First-principles data

Task: estimate the optB88-vdW//r2SCAN+rVV10 result for the reaction O-H* + SiMe2(nOct)(NMe2) → O-SiMe2(nOct)* + HNMe2 (SiMe2(nOct)(NMe2) = (dimethylamino)dimethyl(octyl)silane) on amorphous HfO2 with 6.7 OH/nm² (2.39 nm² surface unit cell) (remark: not checked against measurements; one patch of a glass that a learned potential made).
Answer: energy of the adsorbed products relative to the separated reactants -2.08 eV, reaction energy between isolated reactants and isolated products -1.33 eV and desorption energy of the gaseous by-product 0.75 eV

Task: estimate the ωB97M-V//r2SCAN+rVV10 result for the reaction O-H* + Co(iPr-amd)2 → O-Co(iPr-amd)* + HiPr-amd (Co(iPr-amd)2 = bis(N,N'-diisopropylacetamidinato)cobalt) at a full inhibitor layer of (dimethylamino)trimethylsilane (bound by SiMe3(NMe2) + H* → SiC3H9* + C2H7N; 0.7 per nm²) on SiOCH model surface of methylated a-SiO2 (2.8 Si-CH3/nm², 1.4 OH/nm²) (1.45 nm² surface unit cell) (remark: not checked against measurements; one patch of a glass that a learned potential made; the slab may have a lower form).
Answer: reaction energy between isolated reactants and isolated products 0.28 eV